Computed values

* Ac1 Ag1 Mg2 (Cmcm, orthorhombic): DFT-r2SCAN resistivity times mean free path along worst axis 24.8 ×10⁻¹⁶ Ω m²
* Co1 W1 (R-3m, rhombohedral): DFT-r2SCAN resistivity times mean free path along worst axis 32.5 ×10⁻¹⁶ Ω m², spin polarisation of current 1 %
* Ag2 In1 La4 Pt1 (R-3m, rhombohedral): DFT-r2SCAN resistivity times mean free path along worst axis 23.3 ×10⁻¹⁶ Ω m²
* B2 Ce1 Ru3 (P6/mmm, hexagonal): DFT-r2SCAN resistivity times mean free path along worst axis 17.3 ×10⁻¹⁶ Ω m²
* HfNb3C4 (Cmmm): DFT-r2SCAN resistivity times mean free path along worst axis 10.3 ×10⁻¹⁶ Ω m²
* Co1 La2 Mg1 Sr1 (P4/mmm, tetragonal): DFT-r2SCAN resistivity times mean free path along worst axis 31.1 ×10⁻¹⁶ Ω m²
* Sc2Co2Ni15 (R-3m): DFT-r2SCAN resistivity times mean free path along worst axis 14.8 ×10⁻¹⁶ Ω m², spin polarisation of current 59 %
* N1 Pd2 Sr8 (C2/m, monoclinic): r2SCAN+rVV10 resistivity times mean free path along worst axis 49.7 ×10⁻¹⁶ Ω m², spin polarisation of current -23 %